Calculated properties

When the reaction Rh(C2H4)2(acac)* → Rh(CH3C(O)CHC(CH2)O)(C2H4)2* + H* on Rh(211) precovered with 5.6 CH3 per nm² (1.78 nm² cell, acac: acetylacetonate) is calculated with RPBE//rev-vdW-DF2, the energy of the transition state relative to the gas-phase reactant is 3.87 eV.